DFT results

r2SCAN+rVV10 run on Cu₂GaAlTe₄ (space group I-4), gap: HSE06, wavelength: 589, thickness: 500 finished: calculated Kane energy parameter of the lowest vertical band-to-band transition = 2.49 eV